When reacted Si(OEt)4 (split into C6H15O3Si (on Hf and O) and C2H5O (on Hf)) on fluorinated monoclinic HfO2(001), with 7.6 bridging F per nm² (coverage 0.95 per nm²) is calculated with r2SCAN on r2SCAN+rVV10 geometries (remark: one of several forms of this termination; the surface is metastable, as it has a lower form; other products may be lower), the ΔVL on adsorption with respect to the adsorbate-free substrate is -1.14 eV.

When an O atom (in C2H3O2; bonded to C, and to Zr of the surface) of reacted acetic acid (split into C2H3O2 (on Zr) and H (on O)) on (001)-oriented monoclinic ZrO2 after surface hydroxylation (7.5 × 10¹⁴ OH/cm² in bridging sites) (surface coverage 0.93 nm⁻²) is calculated with r2SCAN ΔSCF on r2SCAN+rVV10 geometries (remark: not checked against measurements; other products may be lower), the O 1s binding energy shift relative to O bonded to C in gas-phase AcOH is -1.62 eV, the O 1s CLS in the initial-state approximation, relative to O bonded to C in isolated AcOH molecules is 0.28 eV and the O 1s core-level shift minus its initial-state part, relative to O bonded to C in gas-phase AcOH is -1.90 eV.